We ran r²SCAN+rVV10//rev-vdW-DF2 on BF2 adsorbed on Pt(111) (remark: the same calculation in rev-vdW-DF2 missed its lab check) and found that its formation energy taking HF(g), BH3(g) and H2(g) as reference states is -4.13 eV. When the reaction CH3CCH3* → CH3CCH2* + H* on Al-terminated Al3Ti(110) is calculated with optB88-vdW//rev-vdW-DF2 (remark: the same calculation in rev-vdW-DF2 missed its lab check), the activation energy from the adsorbed reactant is 1.29 eV. We ran optB88-vdW//r²SCAN+rVV10 on the reaction [S]* + MoO2Cl2 → Cl* + [S]MoO2Cl* at a full inhibitor layer of hexanethiol (bound by HexSH → C6H13* + S* + ½ H2; 2.6 per nm²) on bare Mo(110) (1.54 nm² cell) (remark: not checked against measurements; from a constrained structure, not a true saddle) and found that its transition-state energy referenced to the reactants at infinite separation is -1.90 eV and its energy barrier with respect to the adsorbed state is 0.38 eV. We ran DFT-LDA on PbTiO3 perovskite ((001) thin film, -1% in-plane biaxial strain, P4mm, pseudocubic setting with a ≤ b, single domain, clamped cell, 0 K) (remark: the same calculation in r2SCAN+rVV10 missed its lab check; functionals disagree over twofold along one direction; functionals give different space groups; the cell is polar, so this may be a frozen ferroelectric's response) and found that its avg. static dielectric constant κ is 225, its out-of-plane static dielectric constant is 35.5, its total (electronic + ionic) dielectric constant along a is 319, its b-axis static k value is 319 and its static permittivity parallel to the c axis is 35.5. We ran PBEsol on rescaled r²SCAN geometries on a free-standing (001) nanofilm (thickness 1.11 nm) of NiSi in Pnma, No. 62 (16-atomic-layer slab, both surfaces Si-terminated, unrelaxed spacing of 0.59 Å to the subsurface Ni layer, T = 300 K, transport along [010]) (remark: not checked against measurements) and found that its conductance per unit width in the ballistic limit is 7.59 G₀/nm, its area-normalized ballistic conductance is 0.529 ×10¹⁵ S/m², its bulk-normalized ballistic conductance per area is 0.916 and its conductivity normalised by its bulk value at the same constant τ is 0.679. When a freestanding (010)-oriented HfO2 thin film 6 cation layers thick, cut from the ferroelectric orthorhombic Pca2_1 phase (in-plane variable-cell relaxation, area A taken as cut, bare surfaces, polar axis ∥ [001]) is calculated with r²SCAN+rVV10 (remark: not checked against measurements), the average Bader charge on the cations of cation plane 1, counting inwards from the surface (mean of the two sides) is 2.57 e, the average Bader charge on the cations of cation plane 2, counting inwards from the surface (mean of the two sides) is 2.65 e and the average Bader charge on the cations of cation plane 3, counting inwards from the surface (mean of the two sides) is 2.66 e. We ran LAK on r²SCAN geometries on a Zn atom (bonded to 5 O; 3.93 Å from the defect) at an O vacancy holding one H (charge +1; as H on metal; the missing O was bonded to 2 In, 1 Ga and 1 Zn; nearest metals Ga at 1.8 Å, Zn at 2.0 Å, In at 2.5 Å, In at 3.1 Å and In at 3.7 Å) in reduced-density amorphous InGaZnO4 (ρ = 5.24 g cm⁻³) (remark: such values missed their lab check; a learned potential made the glass) and found that its ⁶⁷Zn C_Q is 5.9 MHz. We ran HSE06 hybrid DFT on a pair made of a Si antisite on the N site and a vacant N site in beta-Si3N4 (charge +1, spin 1/2, on the N site with 3 Si at a mean 1.73 Å and the N site with 3 Si at a mean 1.74 Å, about C1 symmetry, nucleus: Si with 4 N at 1.72 to 1.73 Å, 2.9 Å from the atom with the most spin) (remark: the isotropic part lacks core polarization) and found that its ²⁹Si A-tensor principal component of least magnitude is -22.6 MHz, its ²⁹Si principal hyperfine coupling constant (intermediate in magnitude) is -22.6 MHz and its largest-magnitude principal value of the ²⁹Si hyperfine tensor is -29.0 MHz. We ran rev-vdW-DF2 on r²SCAN+rVV10 geometries on the reaction Si-O + H2O → Si-OH + H-O of one molecule with one Si-O bond in Al2SiO5 in non-crystalline form (at one 1.57 Å bond of the attacked SiO4 unit, selected for low transition-state energy, the leaving O bridging 1 Si and 1 Al at an angle of 147°) (remark: barely checked against measurements; a learned potential made the glass; other bonds change too; probably about 0.2 eV too low, to judge by coupled cluster on molecules; the search is unsure in glasses with a metal; the attacked bond doesn't fully break) and found that its energy of the transition state with respect to the separated reactants (free molecule and glass) is -0.27 eV. When cyclo[C(CHCH2)CHCHCHCH](ads) → cyclo[C(CHCH)CHCHCHCH](ads) + H(ads) over Al-terminated RuAl (100) is calculated with r²SCAN+rVV10//rev-vdW-DF2 (remark: the same calculation in rev-vdW-DF2 missed its lab check), the activation energy from the adsorbed reactant is 1.25 eV. When an O atom (bonded to 3 In and 1 Ga; 2.01 Å from the defect) at interstitial H (charge -1; as a hydroxyl; nearest metals Zn at 2.3 Å, Zn at 2.5 Å, In at 2.5 Å, In at 2.8 Å and Ga at 3.0 Å) in amorphous In-Ga-Zn oxide (In:Ga:Zn = 3:1:1) is calculated with r2SCAN meta-GGA (remark: not checked against measurements; a learned potential made the glass; metals trap two of the electrons, and in HSE06 such forms are almost never as stable as charge +1; includes a lasting rearrangement of the glass; without the cell's charged background, about 0.2 eV higher per unit of positive charge; with the core hole its sign may differ), the initial-state O 1s core-level shift (CLS) from the mean O binding energy in the defect-free film is 0.05 eV and the initial-state O 1s core-level binding energy shift relative to the same atom in the defect-free structure is -0.05 eV. We ran r²SCAN+rVV10 on an isolated Ni adatom on Cl-terminated Si(100)-(2×1) (one Cl per dimer atom) (remark: this method missed its lab check on barriers; it lies within the top layers, so is no ordinary adatom) and found that its activation energy for adatom hopping along the easiest direction is 1.357 eV and its hopping diffusion barrier along the second easiest direction is 1.364 eV. When gaseous Mg(C8H20N2)(hfac)2 (C8H20N2 has SMILES CCN(CC)CCN(C)C) (from the crystal with space group P21/c, 4 formula units per primitive cell, an ordered model of a disordered crystal) is calculated with rev-vdW-DF2, the total dipole moment is 7.64 D, the mean distance between bonded magnesium and oxygen atoms is 2.053 Å and the mean distance between bonded magnesium and nitrogen atoms is 2.258 Å. When the Ga–vacancy pair moving on the Ir sublattice in Ir (path: the lowest for long-range travel) is calculated with RPBE (remark: the same calculation in PBEsol missed its lab check), the volume of migration, defined as +∂E_m/∂p is 2.5 Å³, the lowest slope of migration energy vs. tensile biaxial strain in the (111) plane among hop orientations is -140 meV/%, the biaxial strain sensitivity of the activation energy for migration, (111) plane, tension positive, signed maximum over orientations is -57 meV/%, the min. dE_m/dε over orientations (uniaxial stress ∥ [100], tensile ε > 0) is -132 meV/% and the (∂E_m/∂ε)_max over orientations, uniaxial stress along [100], tension positive is 31 meV/%. When substitutional Ni in cubic diamond (C) (spin-polarized, total moment 1 μB at charge state +1 and 2 μB at charge state 0) is calculated with r2SCAN meta-GGA (remark: the spin is unsure; such energies were too low in their lab check), the vertical photoluminescence energy for electron capture at charge +1 is 3.07 eV, the E_abs for electron photoemission to the conduction band from q = 0 (vertical) is 3.43 eV, the vertical emission energy for recombination of a valence band hole with the defect in charge state 0 is 0.93 eV and the E_opt (vertical), hole photoionization to the valence band from charge +1 is 1.29 eV. When Al(OH2)⁺ → Al⁺ + H2O (gas phase) is calculated with ωB97M-V//ωB97X-D3(BJ) (remark: not checked against measurements), the dissociation energy at 0 K is 1.15 eV. We ran r²SCAN with HSE06 band edges on a W substitutional on Al in AlAs (atoms exchanged with reservoirs of the pure elements) (remark: not checked against measurements) and found that its formation energy ΔE_f with the Fermi level at the center of the bandgap is 3.82 eV and its preferred defect charge q with the electron chemical potential at mid-gap is 1 e. We ran CCSD(T) with measured sublimation enthalpies and rev-vdW-DF2's formation energy of the solid on the reaction Ti(CH3)2Cp2(g) + 2 SiH4(g) → TiSi2(s) + 6 C2H4(g) and found that its reaction enthalpy ΔH at T = 298 K is 0.49 eV. We ran CCSD(T)//ωB97X-D3(BJ) on the gas-phase dissociative electron attachment e⁻ + ZrCp(NH2) → ZrCp + NH2⁻ (remark: not checked against measurements; a ground state's spin is unsure) and found that its thermodynamic threshold (T = 0 K) is 3.78 eV. When the reaction O-H* + SiH(NMe2)3 → O-SiH(NMe2)2* + HNMe2 (SiH(NMe2)3 = tris(dimethylamino)silane) on model SiOCH: methylated a-SiO2, 2.8 Si-CH3 nm⁻², 1.4 OH nm⁻² (cell footprint 1.45 nm², gas pressure set to 10 Pa) is calculated with transition-state theory on optB88-vdW//r²SCAN+rVV10 (remark: r2SCAN+rVV10 missed its lab check on sticking probabilities; a higher saddle may lie on the way; one patch of a glass that a learned potential made; the slab may have a lower form), the Arrhenius activation energy E_a with the adsorbed state as initial state, T = 250 °C is 0.51 eV, the log10 of the rate constant from the adsorbed state in s⁻¹ at 250 °C is 6.3, the log10 of the reverse rate constant in s⁻¹ at 250 °C is 11.0 and the log10 of the reaction probability per surface collision at 250 °C is -2.9. We ran r²SCAN+rVV10 on tetrakis(dimethylamido)hafnium adsorbed on a full inhibitor layer of butyl(dimethylamino)dimethylsilane (bound by SiMe2(nBu)(NMe2) → SiC8H20N* + ½ H2; 2.0 per nm²) on clean W(110) surface (surface cell area 1.48 nm²) (remark: not checked against measurements) and found that its energy change on adsorption of the intact molecule (negative if bound) is -0.92 eV. We ran CCSD(T)//ωB97X-D3(BJ) on gaseous TiH3(SH) (name: trihydrido(sulfanyl)titanium) (remark: not checked against measurements) and found that its VIE is 10.56 eV, its AIE (cation rearranges) is 7.68 eV, its vertical first electron affinity is 1.42 eV, its adiabatic electron affinity E_ea is 1.87 eV and its first VDE of the corresponding monoanion is 2.09 eV. We ran HSE06 hybrid DFT on a pair made of a C substitutional on Al and the H interstitial in corundum (Al2O3) (charge +1, spin 1/2, about C1 symmetry, nucleus: C with 3 O at 1.38 to 1.40 Å, part of the defect and with the most spin) (remark: this charge is never the stable one) and found that its smallest-magnitude principal value of the ¹³C hyperfine tensor is 343 MHz, its intermediate-magnitude principal value of the ¹³C hyperfine tensor is 343 MHz, its largest-magnitude principal value of the ¹³C hyperfine tensor is 578 MHz and its core spin-polarisation contribution to the ¹³C Fermi contact term is -84.5 MHz. When Ge on S's site in free-standing monolayer 1T-SnS2 is calculated with HSE06 hybrid DFT (remark: the same atoms are lower as another defect; a lower bound, as the guest's own compounds aren't counted; not checked against measurements), the E_form of the neutral defect, Sn-rich, Ge reference: diamond-structure bulk is 2.32 eV and the E_form of the neutral defect, S-rich, Ge reference: diamond-structure bulk is 3.00 eV.